DFT results

Calculations on P21/c HfO2(10-1) on Im-3m Mo(110) with r2SCAN+rVV10 (remark: this method missed its lab check) yield a film-normal component of the film material's bulk static dielectric tensor of 16.1 and an optical dielectric constant of the film's bulk crystal along the film normal of 4.43.
Calculations on amorphous SiO2/largely crystalline HfO2 with an oxide layer of 75% U and 25% Yb with r2SCAN with HSE06's opening (remark: a learned potential made the glass; 4f levels left out) yield a theoretical slab bandgap of 2.610 eV.
With hybrid DFT (HSE06), we obtain for Si→As substitution at the MoSi2(110)/Si(001) junction interface (impurity sheet density 1.12×10¹⁴ cm⁻²) (remark: an idealized interface; the same calculation in r2SCAN failed its lab check) a Schottky barrier height for electrons of 0.80 eV and a Schottky barrier height for holes of 0.35 eV.
With r2SCAN+rVV10, we obtain for orthorhombic nickel monosilicide (001) grown on rhombohedral alumina(01-12) (remark: this method failed a lab check: work of separation) a work of separation per unit area of 1.52 J/m2.
Calculations on Al0.5Ga0.5As0.875P0.125/GaAs on GaAs(001) with HSE06+SOC yield a conduction-band offset (GaAs minus Al0.5Ga0.5As0.875P0.125) of -0.291 eV, a valence-band offset (Al0.5Ga0.5As0.875P0.125 minus GaAs) of -0.332 eV, a theoretical energy gap of Al0.5Ga0.5As0.875P0.125 of 1.928 eV and a theoretical energy gap of GaAs of 1.304 eV.
Calculations on Im-3m Mo(100) on P4/nmm HfSiS(001) with r2SCAN+rVV10 yield a work of separation per unit area of 2.36 J/m2, a minimum atom–atom distance between film and substrate of 2.34 Å and a contact potential across the interface of -0.83 eV.
Calculations on a crystalline IrNb/zirconia stack with r2SCAN with HSE06 band edges (remark: a learned potential made the glass; doubtful) yield a Schottky barrier to the valence band of 3.73 eV.
With r2SCAN+rVV10 with HSE06 band edges, we obtain for R-3m LiPb(10-11) on C2/m As2Te3(201) (remark: this method failed a lab check: a barrier's change between two metals on one substrate) a Schottky barrier to the conduction band of -0.09 eV and a Schottky barrier to the valence band of 0.76 eV.
Calculations on Si→Sb substitution at the MoSi2(110)/Si(001) junction interface (impurity sheet density 1.12×10¹⁴ cm⁻²) with DFT (r2SCAN) (remark: an idealized interface; this method failed its lab check) yield a Schottky barrier height for electrons of 0.50 eV and a Schottky barrier height for holes of 0.28 eV.
Calculations on amorphous SiO2/largely crystalline HfO2 with an oxide layer of 50% Mg and 50% Th with DFT (r2SCAN) (remark: a learned potential made the glass) yield a Vt shift of -0.279 V, an added thickness of 2.324 Å and a formation energy E_f per cation (crystalline oxide reference) of 0.284 eV.
With r2SCAN with HSE06 band edges, we obtain for CoAl on 6H-SiC(0001) (remark: this method failed its lab check) a Schottky barrier to the conduction band of 1.12 eV and a Schottky barrier to the valence band of 1.79 eV.
Calculations on the trigonal lanthanum oxysulfide (0001)/orthorhombic TiP2S6(110) heterojunction with r2SCAN+rVV10 with HSE06 band edges yield a valence-band offset (La2O2S minus TiP2S6) of 0.60 eV and a conduction-band offset (La2O2S minus TiP2S6) of 2.36 eV.